When Al(CH₃)Cl_ads → Al(CH₃)_ads + Cl_ads on aluminum-terminated Ni₂Al₃(10-11) is calculated with RPBE//rev-vdW-DF2, the ETS − EIS, with the adsorbed reactant as initial state is 0.02 eV.